Calculated properties

Calculations on β-Ga2O3 (C2/m) with substitutional Cl_O at a concentration of 3.2×10²¹ cm⁻³ (5.56% of O sites) (periodic array of neutral dopants, site beside 3 Ga (1 of them tetrahedral), at the undoped r2SCAN lattice, no spin-orbit coupling) with r2SCAN meta-GGA (remark: the same calculation in HSE06 missed its lab check) yield an a-axis optical effective mass of the pure host with the Fermi level rigidly shifted to give the same electron density of 0.625 m0, a conductivity effective mass along b for the undoped host with rigid bands filled to the same electron concentration of 0.583 m0 and a Drude optical mass along a × b for the undoped host bands rigidly filled with the same number of conduction electrons of 0.574 m0.
With TASK on r²SCAN geometries, we obtain for β-Ga2O3 (C2/m) with Hf on 1.67% of the Ga sites (6.3×10²⁰ cm⁻³) (periodic array of neutral dopants, site beside 6 O, at the undoped r2SCAN lattice, no spin-orbit coupling) (remark: the same calculation in HSE06 missed its lab check) an a-axis optical effective mass of the pure host with the Fermi level rigidly shifted to give the same electron density of 0.421 m0, a conductivity effective mass along b for the undoped host with rigid bands filled to the same electron concentration of 0.403 m0 and a Drude optical mass along a × b for the undoped host bands rigidly filled with the same number of conduction electrons of 0.396 m0.
Calculations on β-Ga2O3 (C2/m) with substitutional Zr_Ga at a concentration of 1.6×10²¹ cm⁻³ (4.17% of Ga sites) (periodic array of neutral dopants, site beside 6 O, at the undoped r2SCAN lattice, site symmetry m, no spin-orbit coupling) with HSE06 on r²SCAN geometries (remark: this method missed its lab check) yield an a-axis optical effective mass of the pure host with the Fermi level rigidly shifted to give the same electron density of 0.482 m0, a conductivity effective mass along b for the undoped host with rigid bands filled to the same electron concentration of 0.460 m0 and a Drude optical mass along a × b for the undoped host bands rigidly filled with the same number of conduction electrons of 0.457 m0.
With HSE06 on r²SCAN geometries, we obtain for β-Ga2O3 (C2/m) with substitutional Hf_Ga at a concentration of 1.6×10²¹ cm⁻³ (4.17% of Ga sites) (periodic array of neutral dopants, site beside 6 O, at the undoped r2SCAN lattice, site symmetry m, no spin-orbit coupling) (remark: this method missed its lab check) an a-axis optical effective mass of the pure host with the Fermi level rigidly shifted to give the same electron density of 0.482 m0, a conductivity effective mass along b for the undoped host with rigid bands filled to the same electron concentration of 0.460 m0 and a Drude optical mass along a × b for the undoped host bands rigidly filled with the same number of conduction electrons of 0.457 m0.